First-principles data

r2SCAN on r2SCAN+rVV10 geometries run on self-supporting (100)-cut sheet of tetragonal anatase (I41/amd) TiO2 made up of 12 layers of cations, clean slab (remark: not checked against measurements; these methods wrongly put other TiO2 phases below rutile) finished: energy relative to the bulk rutile (P42/mnm) phase = 105.5 meV per cation, energy of the crystal that it was cut from relative to the bulk rutile (P42/mnm) phase = -42.5 meV per cation